Crystal & Space group & System & Functional & Remark & Result \\
\hline
gaseous InEt2(hmds) & - & name: (bis(trimethylsilyl)amido)diethylindium (INCA-1) & ωB97M-V without VV10//ωB97X-D3(BJ) & not checked against measurements & mean static electronic polarisability 31.5 Å^3 \\
MoP & P-6m2 & free-standing 0.44 nm diameter [10-10] nanowire, 6 atoms per repeat, as Mo3P3 & PBEsol on rescaled r2SCAN geometries & this method missed its lab check on elements' work functions; partly reconstructed from the ideal cut & workfunction ϕ 4.50 eV \\
an isolated pair of neutral N and Ni atoms & - & lowest electronic state found, head-on collision, by centre-of-mass energy & scalar-relativistic CCSD(T) & not checked against measurements & r_min(E = 1000 eV) 0.3646 Å; r_min(E = 3000 eV) 0.226 Å \\
the gas-phase dissociative electron attachment e⁻ + NbF4Cl → NbF4 + Cl⁻ & - & - & r2SCAN-D4//ωB97X-D3(BJ) & not checked against measurements & thermochemical threshold at 0 K 0.29 eV \\
alpha-quartz SiO2 & P3221 & Fe incorporated on the Si sublattice (FeSi), charge -2, spin 2, about C2 symmetry, nucleus: O with 2 Si at 1.59 to 1.63 Å, 4.44 Å from the atom with the most spin, mean of 2 alike & r2SCAN on HSE06 geometries & - & nuclear quadrupole coupling constant of ¹⁷O -4.96 MHz; local spin population from Voronoi analysis 0.002 electrons \\
Ge(100) slab with F surface coverage of 4.7 atoms per square nanometre, built from the bare p(2×2) surface with buckled dimers & - & removal of one surface atom as GeF(g), surface area of 1.28 nm² per cell & r2SCAN+rVV10 & not checked against measurements; an upper bound & energy of removal at the most favourable site found, using surface ligands where any are needed 4.36 eV \\
gas-phase reaction CdMe2 + NH3 → CdMe(NH2) + CH4 & - & - & PBE0-D3(BJ) & a structure keeps a stray imaginary mode & size of the imaginary frequency along the reaction coordinate at the transition state 1523 cm-1; d(N-H) of the breaking bond in the transition state 1.282 Å; d(Cd-C) of the breaking bond in the transition state 2.530 Å; R_TS(C-H) for bond formation 1.459 Å; R_TS(Cd-N) for bond formation 2.197 Å \\
amorphous AlN & - & one Kr atom & transition-state theory on r2SCAN on r2SCAN+rVV10 geometries & not checked against measurements; a learned potential made the glass; uncertain by an order of magnitude or more; a real film may be far more permeable; in some cells a lower path may be missing, or the gas only turns or shifts at the saddle & dilute-gas permeability at 25 °C (log10 of the value in mol/(m s Pa), median of 5 cells) -174.3; dilute-gas permeability at 200 °C (log10 of the value in mol/(m s Pa), median of 5 cells) -115.3; dilute-gas permeability at 400 °C (log10 of the value in mol/(m s Pa), median of 5 cells) -85.4 \\
dissociation of adsorbed B2 to 2 adsorbed B atoms on the Si termination of tetragonal WSi2(112) & - & - & harmonic transition-state theory on optB88-vdW//rev-vdW-DF2 & the same calculation in rev-vdW-DF2 missed its lab check on barriers; an adsorbed atom has sunk below the surface; the surface itself rearranges; the barrier may be too low, as DFT didn't follow the whole path & log10 of the reverse reaction rate per site in s⁻¹ at unit coverages and 300 °C 1.5 \\
amorphous Al2O3 with 7.2 OH per nm² & - & reaction SiMe(NMe2)3 → SiMe(NMe2)2* + NMe2* (SiMe(NMe2)3 = tris(dimethylamino)(methyl)silane), 1.11 nm² cell, gas at 10 Pa & transition-state theory on optB88-vdW//r2SCAN+rVV10 & r2SCAN+rVV10 missed its lab check on sticking probabilities; a lower path may exist; one patch of a glass that a learned potential made; the slab has a lower form; with estimated vibrations & log10(k/s⁻¹) from the adsorbed state at 250 °C -4.8 \\
reaction Ru(acac)3* → Ru(CH3C(O)CHC(CH2)O)(acac)2* + H* on Ru(0001) precovered with 3.8 NH per nm² & - & 1.59 nm² cell, acac: acetylacetonate & RPBE//rev-vdW-DF2 & the reactant is unbound in this method, so this means little & energy barrier for the surface reaction from the adsorbed initial state 0.17 eV \\
one Ir atom on free-standing monolayer 1H-TaS2 with O in place of one S of the upper face & - & where it lands from below & rev-vdW-DF2 & the same calculation in r2SCAN+rVV10 missed its lab check & h above the central plane of the sheet -1.71 Å \\
Ce-substituted Pca2₁ ZrO2, 3.12% of cation sites & - & fully relaxed (zero stress), one Zr31CeO64 SQS realization, single ferroelectric domain, Voigt axes 1 ∥ long lattice vector and 3 ∥ P counted from fluorite & HSE & not checked against measurements & stiffness coefficient C11 347 GPa; stiffness coefficient C22 402 GPa; stiffness coefficient C33 394 GPa; stiffness coefficient C23 132 GPa; stiffness coefficient C13 101 GPa; stiffness coefficient C12 135 GPa \\
amorphous Ga2O3 (a-Ga2O3) & - & Ga atom (neighbours O at 1.89, 1.96, 2.04 and 2.07 Å; H at 1.52 Å; nearest metal Ga at 2.86 Å; 1.52 Å from the defect) at interstitial H (charge -1; as H on metal; nearest metals Ga at 1.5 Å, Ga at 2.9 Å, Ga at 2.9 Å, Ga at 3.0 Å and Ga at 3.3 Å) & r²SCAN & such values missed their lab check; a learned potential made the glass; usually not the lowest form at this charge & quadrupole interaction constant C_Q of the ⁷¹Ga nucleus -45.6 MHz; EFG asymmetry parameter η 0.43 \\
Ge + Br system (two neutral atoms in free space) & - & lowest potential curve found, separated-atom asymptote set to zero & scalar-relativistic MP2 & not checked against measurements & potential energy of interaction with the atoms 1.8 Å apart -0.139 eV; potential energy of interaction with the atoms 2 Å apart -2.697 eV \\
TaI4/Al3Ta(110) (Al-terminated) & - & - & RPBE//rev-vdW-DF2 & the same calculation in rev-vdW-DF2 missed its lab check & adsorption energy E_ads (negative = bound) -1.96 eV; formation energy E_f with respect to solid tantalum and gaseous HI and H2 -4.13 eV \\
low-density non-crystalline InGaZnO4 (mass density 5.24 g/cm³) & - & Zn atom (bonded to 3 O at 1.85 to 1.91 Å), quenched structure 3, no defects & r²SCAN & such values missed their lab check; a learned potential made the glass & electric quadrupole interaction constant C_Q(⁶⁷Zn) 53.8 MHz; EFG asymmetry parameter η 0.32 \\
substrate-free 1L 2H-WS2 with one Br adatom & - & - & r2SCAN+rVV10 & such values missed their lab check & charge-state transition level (+1/0) referenced to the VBM -0.08 eV; charge-state transition level (+1/0) under the CBM 2.05 eV; position of the +1/0 defect transition level relative to E_vac -6.03 eV; charge-state transition level (0/−1) referenced to the VBM 1.22 eV; charge-state transition level (0/−1) under the CBM 0.75 eV; position of the 0/-1 defect transition level relative to E_vac -4.73 eV \\
non-crystalline Ta2O5 & - & one H2O molecule, static, min.-energy site, 1 cell, d(center–nearest atom) = 2.45 Å in pristine glass, min. contact d(H···O) = 1.88 Å & r2SCAN+rVV10 & a learned potential made the glass; for the intact gas, which may also react with the glass & 7th highest harmonic vibrational wavenumber of the guest in the rigid glass 340 cm-1; 8th highest harmonic vibrational wavenumber of the guest in the rigid glass 210 cm-1; 9th highest harmonic vibrational wavenumber of the guest in the rigid glass 190 cm-1 \\
gas-phase dissociative ionization e⁻ + n-C3F7OCF=CF2 → CF2CFOCF2CF2⁺ (rearranged) + CF3 + 2 e⁻ & - & parent molecule: perfluoro(propyl vinyl ether) & PBE0-D3(BJ)//ωB97X-D3(BJ) & - & thermochemical threshold at 0 K 11.75 eV \\
In-Ga-Zn oxide (amorphous, 3:1:1 metal atomic ratio) & - & O atom (bonded to 4 Zn; 3.07 Å from the defect) at an O vacancy holding one H (charge +1; as H on metal; the missing O was bonded to 1 In and 3 Zn; nearest metals In at 2.0 Å, Zn at 2.1 Å, Zn at 2.2 Å, Zn at 2.7 Å and Zn at 3.2 Å) & r²SCAN & not checked against measurements; a learned potential made the glass; without the cell's charged background, about 0.2 eV higher per unit of positive charge; with the core hole its sign may differ & O 1s BE shift (initial state only) vs. mean O BE of the defect-free film 0.72 eV; defect-induced initial-state shift in the O 1s binding energy of the same atom 0.34 eV \\
gas-phase dissociative electron attachment e⁻ + TaMeCl2 → TaMeCl + Cl⁻ & - & - & ωB97M-V//ωB97X-D3(BJ) & not checked against measurements; a ground state's spin is unsure & thermochemical threshold at 0 K 1.57 eV \\
one Cr atom on suspended single-layer 1H-TaS2 with one O substituting for S on the upper side & - & adsorbed from above & rev-vdW-DF2 & the spin state depends on the k-mesh & Hirshfeld spin moment of Cr 2.63 μB; spin moment of the whole cell (N↑ − N↓) 2.39 μB \\
amorphous SiOCN with 11 at.% H (Si40O40N18C10H14 model) & - & reaction Si-O + HF → Si-F + H-O of one molecule with one Si-O bond, at a representative 1.63 Å Si–O bond, attacked Si coordinated by 2 O, 1 N and 1 C, leaving O by 2 Si, Si–O–Si angle 126° & r2SCAN+rVV10 & this method missed its lab check on reaction energies; the glass is a bond-switching model; the attacked bond doesn't fully break & energy change on reaction, starting from the free gas and the gas-free glass (negative when favoured) 0.46 eV \\
bare Rh(111) slab & - & C atom (bonded to H and 2 C, and to Rh of the surface; one of 2 alike) of intact adsorbed pyrrole, θ = 1.01 nm⁻² & RPBE ΔSCF on r2SCAN+rVV10 geometries & not checked against measurements & core-level C 1s binding-energy shift (relative to C bonded to H and 2 C in gaseous pyrrole, after adding the adsorbate-free surface's work function) -0.36 eV \\
gaseous TiI2⁻ & - & quartet, anion of: titanium diiodide & ωB97X-D3(BJ) & a ground state's spin is unsure & stockholder (Hirshfeld) charge on Ti -0.11 e; partial charge per I atom (Hirshfeld) -0.44 e; Ti Hirshfeld spin population 2.84; per-atom I Hirshfeld spin population 0.08 \\
gas-phase dissociative ionization e⁻ + SnMe3(SiMe3) → SnMe3⁺ + SiMe3 + 2 e⁻ & - & - & ωB97M-V//ωB97X-D3(BJ) & not checked against measurements & thermochemical threshold at 0 K 9.28 eV \\
Cr⁻ production from gas-phase CrO by electron attachment with O atom loss & - & - & r2SCAN-D4//ωB97X-D3(BJ) & not checked against measurements & thermochemical threshold at 0 K 4.35 eV \\
gaseous CrO & - & name: chromium monoxide & r2SCAN-D4//ωB97X-D3(BJ) & not checked against measurements & IP_vert 8.43 eV; electron affinity (vertical) 0.87 eV \\
the gas-phase dissociative electron attachment e⁻ + SbH2Et → SbHEt⁻ + H & - & - & CCSD(T)//ωB97X-D3(BJ) & not checked against measurements & thermochemical threshold at 0 K 1.63 eV \\
L12 NbRh3 & - & - & TASK & not checked against measurements & G/A (ballistic) across (001) 0.848 ×10¹⁵ S/m²; G/A (ballistic) across (110) 0.819 ×10¹⁵ S/m²; G/A (ballistic) across (111) 0.827 ×10¹⁵ S/m²; average Sharvin conductance per unit area over all plane orientations 0.833 ×10¹⁵ S/m² \\
a-InGaO (In:Ga = 1:5) & - & Ga atom (neighbours O at 1.83, 1.83, 1.85 and 1.97 Å; nearest metal Ga at 3.04 Å; 4.5 Å from the defect) at an O vacancy holding two H (charge +1; as H2; the missing O was bonded to 3 Ga; nearest metals Ga at 2.2 Å, Ga at 2.2 Å, Ga at 2.5 Å, In at 3.5 Å and Ga at 3.7 Å) & LAK on r2SCAN geometries & a learned potential made the glass; it may ionize in a larger cell; this form is never the stable one in HSE06 & s contribution to the local spin moment in the PAW sphere 0.002 electrons; spin-up minus spin-down p occupancy of the atom's PAW sphere 0.002 electrons; d component of the site-projected spin magnetisation (PAW sphere) 0.001 electrons \\